{"compound": "amorphous Si72H23N5 at 2.195 g/cm³", "method": "r²SCAN+rVV10", "remark": "a learned potential made the glass", "Cahill-Watson-Pohl minimum thermal conductivity at T = 300 K [W/m·K]": 1.1, "κ_min (Cahill-Pohl, high-T limit) [W/m·K]": 1.3, "longitudinal wave velocity [km s⁻¹]": 7.03, "transverse sound velocity vt [km s⁻¹]": 4.04}
{"compound": "amorphous Ge38Se57Sn5", "method": "r²SCAN+rVV10", "remark": "a learned potential made the glass; its conductivities tend to be high", "Cahill-Watson-Pohl minimum thermal conductivity at T = 300 K [W/m·K]": 0.32, "κ_min (Cahill-Pohl, high-T limit) [W/m·K]": 0.32, "longitudinal wave velocity [km s⁻¹]": 2.56, "transverse sound velocity vt [km s⁻¹]": 1.38}